DFT results

H-covered Ge(110) with one adatom bound to each topmost Ge, etch step (*Ge)(*GeH)2GeCl + HCl(g) → (*GeH)2GeCl2 + *GeH (HCl breaking the Ge-Ge back bond), in-plane cell area of 1.36 nm² by r²SCAN+rVV10 => length of the new Ge-Cl bond in the product 2.19 Å, length of the new Ge-H bond in the product 1.54 Å